compound  symmetry  case  method  remark  result
interstitial W in organosilicate glass (SiCOH) with CH2 making up a quarter of the inter-silicon bridges  -  charge +1, mean over cells  r²SCAN  the glass is a bond-switching model; an electronic state is unsure; a saddle is unconfirmed  Bader charge of W at the transition state of migration 1.23 e; total spin moment at the transition state (TS) of the hop 2.3 Bohr magnetons; nearest-neighbor distance of W at the transition state of migration 1.75 Å; transition-state strain energy of the glass matrix for migration 5.57 eV
clean W(110)  -  surface W atom (bonded to 10 W, and to Cl and Zr of the adsorbate; 0.1 Å above the adsorbate-free surface's top heavy atom; one of 4 alike) beside intact adsorbed ZrCl4, coverage 0.88 per nm²  r2SCAN on r2SCAN+rVV10 geometries  partly dissociated, with a bond stretched by over 18%  ground-state partial charge on W from Bader analysis 0.09 e; final-state Bader charge of W, including the core-hole charge -0.50 e; full span of initial-state W 4f7/2 XPS shifts within the set of like atoms (highest − lowest) 0.36 eV
tetragonal moly disilicide (MoSi2)  I4/mmm  (001) cleavage through a layer of substitutional W on Mo sites, C11b structure, 2.44 W per nm² or 1 per 4 primitive cells of the plane, neutral cell, cut between atomic planes 1.33 Å apart, with Si outermost on both sides, with W on the relaxed surface after cleaving  r²SCAN  -  q_Bader(W) 0.00 e; shortest W-Si interatomic distance 2.568 Å; vertical position of W with respect to the outermost host atom (positive outward) -1.22 Å
an extra W atom in organosilicate glass (SiCOH) with one methyl group to three Si  -  charge +1, mean over cells  r²SCAN  the glass is a bond-switching model  atoms-in-molecules charge of W in the pre-migration state 1.61 e; initial-state total magnetic moment for migration 2.3 Bohr magnetons; NN distance of W (initial state, IS, of the migration path) 1.68 Å; strain energy of the glass in the initial state of migration 7.29 eV
interstitial W in amorphous In2O3  -  charge +6, mean over cells  r²SCAN  a learned potential made the glass  atoms-in-molecules charge of W in the pre-migration state 3.11 e; initial-state total magnetic moment for migration 0.0 Bohr magnetons; NN distance of W (initial state, IS, of the migration path) 1.77 Å; strain energy of the glass in the initial state of migration 11.53 eV
Ni2Al3  P-3m1  W migration by the vacancy mechanism, on Al's site, paired with a vacancy of Al  r²SCAN  -  Bader charge on W in the most stable configuration 0.33 e; m_W, lowest-energy state 0 Bohr magnetons; ground-state relaxation volume -2.4 Å3; shortest W–Ni interatomic distance in the most stable configuration 2.41 Å; shortest W–Al interatomic distance in the most stable configuration 2.78 Å
SiO2(101) (α-cristobalite, single SiOH: 4.9 nm⁻²)  -  W atom (in Cl3HW; bonded to H and 3 Cl, and to 2 O of the surface) of the adsorbed product of the step O-WCl4* + AlHMe2 → O-WHCl3* + AlMe2Cl (earlier: WCl5 binds at O-H and loses Cl as HCl), coverage 0.61 per nm²  r2SCAN on r2SCAN+rVV10 geometries  the product may have lower forms; less sure, as electrons probably drifted into a level that the hole pulls down  final-state Bader charge of W, including the core-hole charge 2.04 e; local spin moment of W in the presence of the core hole 0.64 Bohr magnetons; adsorbate Bader electron gain in the core-hole state (overstates charge transfer) 0.33